Computed values

## monoclinic C18H8N4Te2 (space group C2/m), +1% isotropic strain within the (001) plane
r²SCAN+D3(BJ) results
electronic DOS in a window of about ±0.4 eV centered on the Fermi energy: 0.128 states/eV per atom
E_strain: 0.224 meV atom⁻¹
⟨σ_∥⟩ (tension positive): 0.297 GPa

## Co2AgS4 (space group Fd-3m)
PBEsol+SOC results
electronic DOS in a window of about ±0.4 eV centered on the Fermi energy: 0.551 states/eV per atom

## tetragonal AgBiTe2 (silver bismuth telluride) (space group P4/mmm)
DFT (LDA) results
electronic DOS in a window of about ±0.4 eV centered on the Fermi energy: 0.460 states/eV per atom
energy relative to the R-3m phase: 114.5 meV atom⁻¹

## orthorhombic MgPd4Zn2Ga (space group Cmmm), at 16 gigapascals
BEEF-vdW results
electronic DOS in a window of about ±0.4 eV centered on the Fermi energy: 0.290 states/eV per atom

## orthorhombic Zr2TiCo3Cu6 (space group Cmmm)
DFT-PBEsol results
electronic DOS in a window of about ±0.4 eV centered on the Fermi energy: 0.382 states/eV per atom
ΔE vs. Fmmm order: 0.973 meV atom⁻¹

## tetragonal Ag12NiIn3 (space group P4/mmm)
SOGGA results
electronic DOS in a window of about ±0.4 eV centered on the Fermi energy: 0.352 states/eV per atom

## orthorhombic PdPbS (space group Pca2_1)
DFT-PBEsol results
electronic DOS in a window of about ±0.4 eV centered on the Fermi energy: 0.287 states/eV per atom
shear modulus (VRH average): 34.04 GPa
Young's modulus E in the Hill approximation: 91.58 GPa
polycrystalline Poisson's ratio ν (Hill average): 0.345
longitudinal sound velocity v_l (polycrystalline): 3.894 km/s
transverse sound velocity v_t of the polycrystalline aggregate: 1.893 km/s

## TaCu6Al5 (space group Cmmm), +0.8% biaxial strain in the (001) plane
r²SCAN+SOC results
electronic DOS in a window of about ±0.4 eV centered on the Fermi energy: 0.369 states/eV per atom
E_strain: 0.465 meV atom⁻¹
⟨σ_∥⟩ (tension positive): 0.645 GPa